{"formula": "wurtzite GaN", "sg": "P63mc", "case": "defect pair of a Fe-for-Ga substitution and a N self-interstitial, charge +2, spin 2, about C1 symmetry", "xc": "r2SCAN on HSE06 geometries", "remark": "may be spin-contaminated", "net spin on all the Fe atoms [electrons]": 3.54, "net spin on all the Ga atoms [electrons]": 0.07, "net spin on all the N atoms [electrons]": 0.38}
{"formula": "zincblende SiGe", "sg": "F-43m", "case": "Fe-for-Si substitution, an ordered alloy, charge -1, spin 5/2, about Td symmetry", "xc": "PBEsol on HSE06 geometries", "remark": "the ground state is unsure", "net spin on all the Fe atoms [electrons]": 3.48, "net spin on all the Ge atoms [electrons]": 0.86, "net spin on all the Si atoms [electrons]": 0.66}